DFT results

BaO4(021) surface (#15)
functional: r2SCAN+rVV10
specific surface energy: 0.44 J/m²

ordered KSb0.5As0.5(100) surface (#14)
functional: r2SCAN+rVV10
specific surface energy: 0.22 J/m²

chalcopyrite InGaP2 (I-42d), (103) surface
functional: r2SCAN+rVV10
specific surface energy: 1.10 J/m²

yttrium cobalt germanide Y3Co2Ge7 (#65), (101) face, spin polarization neglected
functional: r²SCAN
specific surface energy: 1.17 J/m²

Cd3BeS4 (I-42m), (102) surface
functional: r²SCAN
specific surface energy: 0.48 J/m²

SbTe2(0001) surface (#164)
functional: r2SCAN+rVV10
specific surface energy: 0.20 J/m²

tantalum iron arsenide TaFeAs (#62), (110) face
functional: r²SCAN
specific surface energy: 1.51 J/m²

tungsten molybdenum boride WMoB (#69), (113) face
functional: r²SCAN
specific surface energy: 3.20 J/m²

Ta3NbB (Cmcm), (151) surface
functional: r2SCAN+rVV10
specific surface energy: 3.33 J/m²

Mg3Te2Se(100) surface (#36)
functional: r2SCAN+rVV10
specific surface energy: 0.46 J/m²

calcium molybdenum nitride CaMoN3 (#12), (100) face
functional: r²SCAN
remark: may be polar
specific surface energy: 0.91 J/m²

intermetallic Fe7Co(11-20) surface (#166)
functional: r²SCAN
specific surface energy: 2.57 J/m²

intermetallic HfZr2Co9(01-15) surface (#166)
functional: r²SCAN
specific surface energy: 2.35 J/m²

Sn3MgLa2Sr2O12(100) surface (#1)
functional: r²SCAN
remark: may be polar
specific surface energy: 1.41 J/m²

yttrium thorium cobalt boride YThCo4B4 (#123), (103) face, spin polarization neglected
functional: r²SCAN
specific surface energy: 2.21 J/m²

scandium zinc telluride Sc6ZnTe2 (#189), (21-30) face
functional: r²SCAN
specific surface energy: 1.04 J/m²

ZrNi2Al5 (I4/mmm), (116) surface, no spin
functional: r2SCAN+rVV10
specific surface energy: 2.04 J/m²

HgCu2SiSe3S(001) surface (#8)
functional: r2SCAN+rVV10
specific surface energy: 0.45 J/m²

ordered Mg0.5Hg0.5Sn0.5Si0.5P2(114) surface (#82)
functional: r²SCAN
specific surface energy: 0.84 J/m²

BaCuSn2 (Cmcm), (110) surface
functional: GGA-PBEsol
specific surface energy: 0.66 J/m²

BeZnSi2N4(102) surface (#82)
functional: r²SCAN
specific surface energy: 2.51 J/m²

CaSi7N10(100) surface (#7)
functional: r2SCAN+rVV10
specific surface energy: 1.75 J/m²

tantalum silicide Ta3Si2 (#127), (221) face
functional: r²SCAN
specific surface energy: 2.24 J/m²

hafnium gallium nitride Hf4GaN2 (#194), (0001) face
functional: r²SCAN
specific surface energy: 2.40 J/m²

barium strontium oxide Ba3Sr4O7 (#71), (010) face
functional: r²SCAN
specific surface energy: 0.50 J/m²

NaAuIn2 (Cmcm), (170) surface
functional: r2SCAN+rVV10
specific surface energy: 0.73 J/m²

sodium platinum boride Na3Pt7B2 (#166), (0001) face
functional: r²SCAN
specific surface energy: 1.13 J/m²

P2-CoNaO2(10-12) surface, spin polarization neglected
functional: r2SCAN+U
specific surface energy: 1.60 J/m²

NbAu (P4/nmm), (102) surface
functional: r²SCAN
specific surface energy: 1.89 J/m²

SrNdAlO4 (I4mm), (101) surface
functional: r2SCAN+rVV10
specific surface energy: 1.79 J/m²

zirconium oxide Zr2O (#164), (0001) face
functional: r²SCAN
specific surface energy: 1.30 J/m²

intermetallic Mn4RuGa5(111) surface (#123)
functional: r²SCAN
specific surface energy: 1.33 J/m²